Simulation summary

An N atom (bonded to N, and to O and Hf of the surface) of intact adsorbed N2O on bare monoclinic-phase HfO2 (001) substrate (adsorbed at a surface density of 0.95 × 10¹⁴ per cm²) was studied in r2SCAN on r2SCAN+rVV10 geometries (remark: the surface is metastable, as it has a lower form), where its N Bader charge (ground state) equals -0.01 e.
One impact of a neutral 25 eV Ar atom on H-passivated Si(111) (one H per top Si) after 5.2 per nm² of H-to-Cl exchange (at normal incidence onto a 0 K slab, aimed 0.1 Å from the highest Si, flight line 0.10 Å from H (height 1.5 Å above the top) and 0.10 Å from Si (at the top)) was studied in PBEsol on r2SCAN geometries (remark: not checked against measurements; one trajectory, not a mean), where its net impact-induced energy change after slab relaxation, counting departed species at rest and taking the unimpacted slab plus free projectile as zero equals 7.96 eV.
Within harmonic transition-state theory on r2SCAN+rVV10//rev-vdW-DF2, the reaction Ni(EtCp)2* → Ni(EtCp)* + (EtCp)* on Al-terminated Ni2Al3(10-11) (remark: the same calculation in rev-vdW-DF2 missed its lab check on barriers; may include the slab's own magnetism; DFT didn't follow the whole path; the saddle is mainly another motion than the bond's breaking) is found to have a log10(kf/s⁻¹) at 200 °C of 6.6, a log10(kf/s⁻¹) at 300 °C of 7.8, a log10(kf/s⁻¹) at 400 °C of 8.7, a log10 of the reverse rate coefficient in s⁻¹ per surface site at 300 °C, for unit coverages of the reacting species of -22.1 and a log10 of the reactive uptake coefficient per gas-surface collision at T = 300 °C of 0.0.
Within HISS, missing N atom near the interface of a Si3N4 film on Si(111) (at a depth of 4.5 Å in amorphous Si3N4 from interface 1, 3-fold coordinated by Si) (remark: one site in one model; the same calculation in HSE06 missed its lab check) is found to have an ε(+1/-1) − E_VBM, Si of 0.13 eV.
The Li-Ca pair (Li_{i}–Ca_{Ga}) in hexagonal gallium nitride (charge +1, spin 1/2, about Cs symmetry, nucleus: Ga with 4 N at 1.93 to 1.95 Å, 3.27 Å from the atom with the most spin) was studied in r2SCAN on HSE06 geometries, where its ⁶⁹Ga quadrupole coupling constant equals -4.01 MHz and its ∫(ρ↑ − ρ↓) dV over the atom's Voronoi cell equals -0.003 electrons.
Within PBE0-D3(BJ)//ωB97X-D3(BJ), the gas-phase oxidative addition Rh(EtCp)(CO) + HBr → RhH(EtCp)Br(CO) (remark: the same calculation in ωB97M-V missed its lab check on transition metals' reaction enthalpies) is found to have a ΔH_rxn at 298 K of -195.5 kJ/mol.
Ti-site Ir (Ir_{Ti}) in tetragonal lead titanate was studied in HSE06 (remark: spin-orbit coupling matters here, and is left out; less sure for a partly filled d or f shell; the host's gap is unsure), where its transition level ε(2+/+) measured from the VBM equals 0.43 eV, its transition level ε(2+/+) measured down from the CBM equals 2.68 eV, its transition level ε(+/0) measured from the VBM equals 1.10 eV, its transition level ε(+/0) measured down from the CBM equals 2.02 eV, its transition level ε(0/-) measured from the VBM equals 1.38 eV and its transition level ε(0/-) measured down from the CBM equals 1.74 eV.
Within PBEsol on HSE06 geometries, the vacancy-Si pair (V_{O}–Si_{Hf}) in ordered Hf0.5Zr0.5O2 (Pc) (polar orthorhombic phase, Hf and Zr in alternate (001) planes, charge +1, spin 1/2, on the O site with 2 Hf and 2 Zr at a mean 2.19 Å, about C1 symmetry, nucleus: Zr with 6 O at 2.06 to 2.27 Å, 3.4 Å from the atom with the most spin) (remark: this charge is never the stable one) is found to have a ∫(ρ↑ − ρ↓) dV over the atom's Voronoi cell of 0.166 electrons.
Within RPBE//rev-vdW-DF2, the reaction BF3* → BF2* + F* on Rh(100) is found to have an Ea from the adsorbed reactant of 1.14 eV and a saddle-point energy with respect to the gaseous reactant of 1.24 eV.
Within r2SCAN, hcp Ti (10-15)[1-210] symmetric tilt grain boundary (remark: not checked against measurements; r2SCAN puts another bulk phase lower) is found to have a W_sep referenced to bulk-cut surfaces after relaxation of 3.38 J m⁻².
N on O's site next to interstitial Na in alpha-quartz SiO2 (P3221) (charge +1, spin 1/2, about C1 symmetry) was studied in HSE06, where its spin population summed over all N atoms equals 0.88 electrons, its spin population summed over all Na atoms equals 0.00 electrons, its spin population summed over all O atoms equals 0.11 electrons and its spin population summed over all Si atoms equals 0.01 electrons.
a shorted capacitor of tetragonal (P42/nmc) ZrO2 (100) between RuAl(110) electrodes (8 cation planes thick, clamped to the polar phase's lattice, pseudocubic indices, fourfold axis in the plane along the polar phase's long axis, CsCl-type RuAl strained to fit the film, abrupt single-domain model, planes counted from an interface, mean of both sides) was studied in r2SCAN+rVV10 (remark: not checked against measurements), where its DOS at the Fermi level in cation layer 1 equals 0.080 per eV per cation, its DOS at the Fermi level in cation layer 2 equals 0.0050 per eV per cation, its DOS at the Fermi level in cation layer 3 equals 0.00032 per eV per cation and its DOS at the Fermi level in cation layer 4 equals 3.05e-05 per eV per cation.
A free-standing 1.18 nm thick (111) film of Mo (Im-3m) (13 atomic layers, with 5.8 H atoms/nm² adsorbed in an ordered layer on the top face, 300 K, current along [10-1], by projection on atomic spheres) was studied in r2SCAN, where its ballistic conductance projected onto layer 6 from the top, normalized to the total equals 6.4 %, its ballistic conductance projected onto layer 7 from the top, normalized to the total equals 7.1 %, its ballistic conductance projected onto layer 8 from the top, normalized to the total equals 7.4 %, its ballistic conductance projected onto layer 9 from the top, normalized to the total equals 6.1 %, its ballistic conductance projected onto layer 10 from the top, normalized to the total equals 6.8 % and its ballistic conductance projected onto layer 11 from the top, normalized to the total equals 10.0 %.
Within r2SCAN+rVV10, a C atom (in C8H13Pt; bonded to 3 C) of reacted Pt(MeCp)Me3 (split into C8H13Pt (on Ge and Si) and CH3 (on Si)) on bare Si0.5Ge0.5(100), with buckled dimers (p(2×2)) (coverage 0.82 per nm²) (remark: one random arrangement of the alloy; other products may be lower) is found to have a d_min(C–C) of 1.41 Å, a max. C-C bond distance of 1.49 Å and a height above the topmost non-hydrogen atom of the adsorbate-free surface of 2.7 Å.
Within transition-state theory on r2SCAN+rVV10 with PBEsol's prefactor, one Cu adatom at the A step of Hf(0001), the step with a square microfacet (remark: this method missed its lab check on barriers; the slab's magnetism may be an artefact) is found to have a terrace site-to-site jump frequency per path at 25 °C of 1e+10 s⁻¹ and a terrace site-to-site jump frequency per path at 100 °C of 3e+10 s⁻¹.
A surface Ge atom (bonded to O and 2 Ge, and to O of the adsorbate; 1.6 Å below the adsorbate-free surface's top heavy atom) beside reacted O2 (inserted into a surface Ge-Ge bond) on germanium (100) surface (2×1) whose dimers each carry one hydrogen atom and one OH group, with all the groups on the same side of the row (adsorbed at a surface density of 0.78 × 10¹⁴ per cm²) was studied in r2SCAN on r2SCAN+rVV10 geometries (remark: other products may be lower), where its Ge Bader charge (ground state) equals 1.16 e and its Bader atomic charge q(Ge) in the core-hole final state, hole charge counted equals 1.08 e.